Calculations on SiSn (space group P6_3/mmc) with PET-OMAD-S (machine-learned potential) yield a V/N of 27 Å³/atom. With PET-OMat-S (machine-learned potential), we obtain for WMoO6 (space group P4/mmm) a V/N of 14 Å³/atom. With PET-OMat-S (machine-learned potential), we obtain for NiAl2 (space group C2/m) (-0.75% biaxial strain in the (001) plane) a V/N of 13 Å³/atom. With PBE, we obtain for Sc3InAl2N6 (space group P4mm) (biaxially strained by +1.6% in the (001) plane) a V/N of 11 Å³/atom. Calculations on V2ZrSi2 (space group I4/mmm) with PBEsol yield a V/N of 15 Å³/atom. With PET-OMAD-S (machine-learned potential), we obtain for CuF (space group Fm-3m) a V/N of 11 Å³/atom. With PET-OMat-S (machine-learned potential), we obtain for Mg2MoB6 (space group P6/mmm) a V/N of 9 Å³/atom. Calculations on niobium phosphide (space group P-6m2) with revPBE yield a V/N of 16 Å³/atom.